## 2H delafossite silver aluminum oxide, strontium incorporated on the silver sublattice
HSE06 hybrid DFT results
remark: further charges may be stable
(0/+) level relative to the valence band maximum: 2.77 eV
donor ionization energy (0/+): 0.07 eV

## rhombohedral bismuth iodide, magnesium incorporated on the bismuth sublattice
r²SCAN+rVV10 with HSE06 band edges results
remark: further charges may be stable
acceptor ionization energy (−/0): 0.74 eV
(−/0) level's depth below the conduction band minimum: 2.34 eV

## SnPF7 (P1), copper at an interstitial site
r²SCAN+rVV10 with HSE06 band edges results
remark: further charges may be stable
(2+/3+) level relative to the valence band maximum: 0.52 eV
(2+/3+) level's depth below the conduction band minimum: 5.72 eV
(+/2+) level relative to the valence band maximum: 1.53 eV
(+/2+) level's depth below the conduction band minimum: 4.72 eV
(−/+) level relative to the valence band maximum: 4.28 eV
(−/+) level's depth below the conduction band minimum: 1.96 eV

## ordered GaSb0.75As0.25 (I-42m), gallium vacancy
r²SCAN+rVV10 with HSE06 band edges results
remark: further charges may be stable
(−/+) level relative to the valence band maximum: 0.03 eV
(−/+) level's depth below the conduction band minimum: 0.85 eV
(2−/−) level relative to the valence band maximum: 0.38 eV
(2−/−) level's depth below the conduction band minimum: 0.49 eV
(3−/2−) level relative to the valence band maximum: 0.68 eV
(3−/2−) level's depth below the conduction band minimum: 0.19 eV

## KNa2BO3 (Pmmn), Si on B's site
r²SCAN with HSE06 band edges results
(0/+) level relative to the valence band maximum: 2.34 eV
donor ionization energy (0/+): 2.33 eV
acceptor ionization energy (−/0): 3.94 eV
(−/0) level's depth below the conduction band minimum: 0.74 eV

## BaZnPF (P4/nmm), Al on Zn's site
r²SCAN with HSE06 band edges results
remark: further charges may be stable
(0/+) level relative to the valence band maximum: 1.21 eV
donor ionization energy (0/+): 0.01 eV

## Cu2ZrTe3 (C2/m), interstitial H
HSE06 hybrid DFT results
acceptor ionization energy (−/0): 0.02 eV
(−/0) level's depth below the conduction band minimum: 0.28 eV

## Ga3Al2P3S3 (Pmm2), N on S's site, site 2h at 0.5 0.34 0.73
r²SCAN with HSE06 band edges results
remark: further charges may be stable
acceptor ionization energy (−/0): 0.79 eV
(−/0) level's depth below the conduction band minimum: 1.88 eV

## Fr2ZrW3O12 (C2), O vacancy, site 4c at 0.13 0.69 0.69
r²SCAN with HSE06 band edges results
remark: further charges may be stable
(+/2+) level relative to the valence band maximum: 3.51 eV
(+/2+) level's depth below the conduction band minimum: 0.87 eV

## Ag6W3O20Te4 (C2/c), manganese incorporated on the tellurium sublattice
HSE06 hybrid DFT results
remark: further charges may be stable
(2−/−) level relative to the valence band maximum: 2.58 eV
(2−/−) level's depth below the conduction band minimum: 1.31 eV

## InBi2AgS5 (Cmc2_1), strontium incorporated on the silver sublattice
HSE06 hybrid DFT results
(0/+) level relative to the valence band maximum: 1.86 eV
donor ionization energy (0/+): 0.00 eV

## bismuth pentafluoride (BiF5) (I4/m), interstitial fluorine
r²SCAN+rVV10 with HSE06 band edges results
acceptor ionization energy (−/0): 2.35 eV
(−/0) level's depth below the conduction band minimum: 1.76 eV

## Ga2BaSi2O8 (C2/c), silicon vacancy, crystallographic site 8f, atomic coordinates (0.08, 0.36, 0.52)
HSE06 hybrid DFT results
(+/2+) level relative to the valence band maximum: 1.60 eV
(+/2+) level's depth below the conduction band minimum: 4.40 eV
(0/+) level relative to the valence band maximum: 2.34 eV
donor ionization energy (0/+): 3.66 eV
(2−/0) level relative to the valence band maximum: 3.19 eV
(2−/0) level's depth below the conduction band minimum: 2.80 eV

## SnAu2BaS4 (C222_1), fluorine incorporated on the sulfur sublattice, multiplicity 8, Wyckoff letter c, fractional position 0.22, 0.32, 0.01
r²SCAN+rVV10 with HSE06 band edges results
remark: further charges may be stable
(−/+) level relative to the valence band maximum: 0.52 eV
(−/+) level's depth below the conduction band minimum: 0.96 eV

## ordered Sn0.5Ge0.5Te (R3m), nitrogen incorporated on the tellurium sublattice, position 3a, x/a = 0, y/b = 0, z/c = 0.78
HSE06 hybrid DFT results
acceptor ionization energy (−/0): 0.00 eV
(−/0) level's depth below the conduction band minimum: 0.28 eV

## rock-salt barium monoxide, oxygen vacancy
r²SCAN with HSE06 band edges results
remark: further charges may be stable
(+/2+) level relative to the valence band maximum: 2.30 eV
(+/2+) level's depth below the conduction band minimum: 1.02 eV